Calculated properties

According to MACE-MPA-0 (machine-learned potential), cubic Cr$_{3}$PtN in Pm$\bar{3}$m, No. 221 (+2.4% biaxial strain parallel to (111)) has a volume of 11.6 Å³ per atom.
According to DFT (PBEsol), trigonal Ge$_{3}$Si$_{3}$N$_{8}$ in P31c, No. 159 (+3% biaxial strain parallel to (0001)) has a volume of 11.9 Å³ per atom.